First-principles data

## second transition state in the aqueous cleavage of the Si-Si bond of Si(SiH3)(PH2)(OH)-SiH3 (a cluster model of silicon with phosphorus) by HF, 3 further explicit waters, etchant at 1 mol/L, associative path; at this point: Si-Si breaks and 2 H transfers
ωB97M-V/SMD//B3LYP-D4 results
Si-Si WBO (bond to leaving group): 0.13
IAO net charge q(Si) of the central atom: 1.20 e
IAO atomic charge on the departing Si atom: -0.25 e

## a (110) superlattice of rutile TiO2 and SiO2, 1 and 1 cation planes in turn, stress-free, space group Pmm2, the ideal rutile cell's axes a ≤ b
DFT-LDA results
remark: not checked against measurements; the cell is polar, so this may be a frozen ferroelectric's response; undoped rutile TiO2 comes out much too soft
polarization P from ionic displacements and formal charges: 7.5 μC/cm²

## Pca2_1 ZrO2 (011) slab in vacuum (12 cation layers), polar axis c, 1×2 cell, with 1 × (O²⁻ added on the positive face and O²⁻ taken off on the negative face) per 76 Å² cell
one-shot HSE06 on r2SCAN+rVV10 orbitals and geometries results
remark: this method missed its lab check; the k-mesh can miss a band edge
ionisation energy I from bulk Ev at the surface with positive bound charge: 7.01 eV
ionisation potential from the bulk valence band maximum at the negatively polarised face: 7.09 eV

## N on O's site in amorphous In-Ga-Zn oxide (In:Ga:Zn = 1:4:1), at an O site originally bonded to Ga at 1.82 Å, Ga at 2.03 Å, Ga at 2.18 Å, In at 2.34 Å
HSE06 hybrid DFT results
remark: a learned potential made the glass; not checked against measurements, and a related check on crystals missed; the RPA puts such levels lower in energy; one site in one model
(+/-) level's depth below the conduction band minimum: 1.47 eV